DFT results

## monoclinic NaCu2O2 (space group C2/m)
r²SCAN+U results
shear modulus: 40 GPa
Young modulus: 103 GPa

## half-Heusler NbCoSb (space group F-43m)
r²SCAN results
volume: 17.5 Å³/atom

## MnCoSn (space group Cmcm)
r²SCAN results
volume: 15.5 Å³/atom

## orthorhombic La2Co2S5 (space group Pnma)
r²SCAN+rVV10 results
max. atomic moment: 2.30 μ_B
saturation magnetization: 0.00 T
energy of the lowest non-ferromagnetic order relative to the ferromagnetic state: -52 meV per magnetic atom

## monoclinic CoNb8Si2Te8 (space group C2)
r²SCAN+rVV10 results
remark: the magnetic order is undecided
net spin moment: 0.09 μ_B/atom

## HgAs4 (space group P21/c)
r²SCAN+rVV10 results
shear modulus: 11 GPa
Young modulus: 31 GPa

## hexagonal Sc6CoSb2(11-20) surface (space group P-62m), no spin
GGA-PBEsol results
E_surf: 1.17 J m-2

## ZnGeSiO5 (space group R3m)
r²SCAN results
enthalpy of formation: -1.99 eV per atom

## Co2FeSbO6 (space group R3)
r²SCAN+U results
net spin moment: 0.10 μ_B/atom

## monoclinic SrMg4O5 (space group P21/m)
r²SCAN results
enthalpy of formation: -2.87 eV per atom

## MoSi2O6 (space group C2/m)
r²SCAN+rVV10 results
ρ: 3.74 g/cm3
energy relative to competing phases: 104 meV/atom
cohesive energy (E_coh): 6.29 eV per atom

## tetragonal Cs2MnInF6 (space group P42/mmc)
HSE06 results
average altermagnetic splitting ⟨ΔE⟩ from HSE06: 0.067 eV